{"formula": "amorphous InGaZnO4", "case": "In atom (bonded to 5 O and 1 H; to 6 O without the defect; 2.09 Å from the defect) at an O vacancy holding one H (charge +1; as H on metal; the missing O was bonded to 3 In and 1 Zn; nearest metals Zn at 1.8 Å, In at 2.2 Å, In at 2.3 Å, In at 2.5 Å and Zn at 3.0 Å)", "xc": "HSE06 on r2SCAN geometries", "remark": "such values missed their lab check, which had only other elements; a learned potential made the glass", "indium-115 quadrupolar coupling C_Q [MHz]": -235}